Computed values

crystal	case	theory	remark	log10 of the equilibrium site occupancy (fraction of sites) by the intact molecule at 250 °C, neglecting reactions
methylated a-SiO2 slab modeling SiOCH, bearing 2.8 Si-CH3 groups and 1.4 OH groups per nm²	2,2,6,6-tetramethyl-3,5-heptanedione (enol) adsorbed, in-plane cell area 1.45 nm², pressure of the gas 10 Pa	transition-state theory on rev-vdW-DF2//r2SCAN+rVV10	not checked against measurements; one patch of a glass that a learned potential made; the slab may have a lower form	-6.0
bare tungsten(110)	tetrakis(ethylmethylamido)hafnium adsorbed on a full inhibitor layer of pyridine (bound by pyridine → C5H4N* + ½ H2; 4.7 per nm²), in-plane cell area 1.48 nm², pressure of the gas 10 Pa	transition-state theory on r2SCAN+rVV10	not checked against measurements; with estimated vibrations	-10.3